1. Sr3InO [Pm-3m]: r²SCAN+rVV10 calculated band gap 0.00 eV
2. RaRu2Ge2 [Fddd]: r²SCAN calculated band gap 0.00 eV
3. Cu16OsMo7O32 [P1]: HSEsol calculated band gap 1.51 eV
4. B2 AuZn [Pm-3m]: r²SCAN calculated band gap 0.00 eV; vs experiment: band gap = 0 eV (CsCl type, a metal, no gap)
5. Sr2Sc2O5 [C2/m], start: r²SCAN: GW (G0W0@r²SCAN) calculated band gap 5.80 eV
6. Sr2Ca2Bi2S [I4/mmm]: evGW0 calculated band gap 1.72 eV
7. MnP-type NiGe: HSE calculated band gap 0.00 eV
8. Tl8Ti8W7SeO40F8 [C2]: r²SCANh calculated band gap 3.81 eV